* Nb11O13 (P4/mmm): r2SCAN ρ_calc 6.89 g cm⁻³, decomposition energy ΔEd (compound minus competing phases) 24 meV/atom, atomization energy per atom 6.83 eV atom⁻¹, N(EF) 0.19 per eV per atom
* Hf₂TeO₆ (P2₁/c): r2SCAN+rVV10 ρ_calc 8.42 g cm⁻³, decomposition energy ΔEd (compound minus competing phases) 20 meV/atom, atomization energy per atom 6.60 eV atom⁻¹
* Mn2InTiTe5 (P3): r2SCAN+rVV10 ρ_calc 5.36 g cm⁻³, decomposition energy ΔEd (compound minus competing phases) 40 meV/atom, atomization energy per atom 3.59 eV atom⁻¹, N(EF) 0.13 per eV per atom
* TlPd2TiO5 (Pmma): r2SCAN ρ_calc 7.90 g cm⁻³, decomposition energy ΔEd (compound minus competing phases) 115 meV/atom, atomization energy per atom 4.73 eV atom⁻¹, N(EF) 0.24 per eV per atom
* BiLaSbO₆ (P1̄): r2SCAN+rVV10 ρ_calc 7.32 g cm⁻³, decomposition energy ΔEd (compound minus competing phases) 107 meV/atom, atomization energy per atom 5.01 eV atom⁻¹
* YAu4P2F (P21/m): r2SCAN+rVV10 ρ_calc 11.11 g cm⁻³, decomposition energy ΔEd (compound minus competing phases) 265 meV/atom, atomization energy per atom 4.29 eV atom⁻¹, N(EF) 0.31 per eV per atom
* Sc₂FeS₄ (Fd3̄m): r2SCAN ρ_calc 3.14 g cm⁻³, decomposition energy ΔEd (compound minus competing phases) 30 meV/atom, atomization energy per atom 5.20 eV atom⁻¹
* In₅Mn₇Ta₈ (P4/mmm): r2SCAN ρ_calc 11.74 g cm⁻³, decomposition energy ΔEd (compound minus competing phases) 44 meV/atom, atomization energy per atom 4.96 eV atom⁻¹, N(EF) 0.33 per eV per atom
* Hf5Nb3 (C2/m): r2SCAN ρ_calc 11.73 g cm⁻³, decomposition energy ΔEd (compound minus competing phases) 44 meV/atom, atomization energy per atom 6.34 eV atom⁻¹, N(EF) 0.90 per eV per atom
* WNb₄Ta₁₈CrS₁₆ (Pm): r2SCAN+rVV10 ρ_calc 10.12 g cm⁻³, decomposition energy ΔEd (compound minus competing phases) 59 meV/atom, atomization energy per atom 6.81 eV atom⁻¹, N(EF) 0.22 per eV per atom
* ZnPt₂Ni (P4/mmm): r2SCAN ρ_calc 15.67 g cm⁻³, decomposition energy ΔEd (compound minus competing phases) 18 meV/atom, atomization energy per atom 4.74 eV atom⁻¹, N(EF) 0.54 per eV per atom
* Ni9Ge (P4/mmm): PBEsol ρ_calc 9.29 g cm⁻³, decomposition energy ΔEd (compound minus competing phases) 140 meV/atom, N(EF) 1.49 per eV per atom
* Zn₂MnHf (P6̄m2): r2SCAN ρ_calc 9.52 g cm⁻³, decomposition energy ΔEd (compound minus competing phases) -3 meV/atom, atomization energy per atom 3.36 eV atom⁻¹, N(EF) 0.42 per eV per atom
* GeV2O5 (C2/c): r2SCAN ρ_calc 5.24 g cm⁻³, decomposition energy ΔEd (compound minus competing phases) 27 meV/atom, atomization energy per atom 5.75 eV atom⁻¹
* GaSb₃O₆ (P2₁/c): r2SCAN+rVV10 ρ_calc 6.05 g cm⁻³, decomposition energy ΔEd (compound minus competing phases) 9 meV/atom, atomization energy per atom 4.47 eV atom⁻¹
* FeCo₂SbO₆ (R3): r2SCAN+U ρ_calc 6.02 g cm⁻³, decomposition energy ΔEd (compound minus competing phases) 29 meV/atom
* Ru3Se5F2 (Pca21): r2SCAN+rVV10 ρ_calc 7.33 g cm⁻³, decomposition energy ΔEd (compound minus competing phases) 125 meV/atom, atomization energy per atom 4.31 eV atom⁻¹
* InGdO₂ (P1̄): r2SCAN ρ_calc 7.66 g cm⁻³, decomposition energy ΔEd (compound minus competing phases) 69 meV/atom, atomization energy per atom 5.67 eV atom⁻¹, N(EF) 0.09 per eV per atom
* Al₂Co (C2/c), nonmagnetic calculation: r2SCAN ρ_calc 4.62 g cm⁻³, atomization energy per atom 4.31 eV atom⁻¹, N(EF) 0.506 per eV per atom
* SiTe2 (P21/c): r2SCAN+rVV10 ρ_calc 4.66 g cm⁻³, atomization energy per atom 3.35 eV atom⁻¹; vs measured: SiTe2 (CdI2 type, P-3m1): density 4.39 g/cm³ (pycnometry)
* In₂TiGe (P2₁/c): r2SCAN ρ_calc 6.76 g cm⁻³, atomization energy per atom 3.64 eV atom⁻¹, N(EF) 0.43 per eV per atom
* V₂O₅ (P2), nonmagnetic calculation: r2SCAN+rVV10 ρ_calc 3.74 g cm⁻³, atomization energy per atom 5.87 eV atom⁻¹; vs measured: V2O5 (Pmmn): density 3.36 g/cm³ (293 K), cohesive energy 5.6292 eV per atom (0 K)
* NiRb₂Se₃ (C2/m): r2SCAN ρ_calc 3.83 g cm⁻³, decomposition energy ΔEd (compound minus competing phases) 83 meV/atom, atomization energy per atom 3.10 eV atom⁻¹
* MnCoLiRbSe₃ (C2/m): r2SCAN ρ_calc 3.93 g cm⁻³, atomization energy per atom 3.55 eV atom⁻¹